{"compound": "SiSeH2", "space_group": "Cm, monoclinic", "method": "r²SCAN+rVV10", "atomic volume [Å³/atom]": 20}
{"compound": "AgNO3", "space_group": "R-3c, rhombohedral", "method": "vdW-DF2", "remark": "without LO-TO splitting", "highest-frequency Γ mode without LO–TO splitting [cm^-1]": 1137}
{"compound": "Li2SiSeS2", "space_group": "Cc, monoclinic", "method": "DFT (PBEsol)", "⟨ε_∞⟩": 4.701, "directionally averaged long-wavelength refractive index": 2.168}
{"compound": "ordered Fe2Ga2Si0.5Ge0.5", "space_group": "C2/m, monoclinic", "method": "r2SCAN meta-GGA", "remark": "not the ground state", "formation enthalpy [eV atom⁻¹]": 0.0}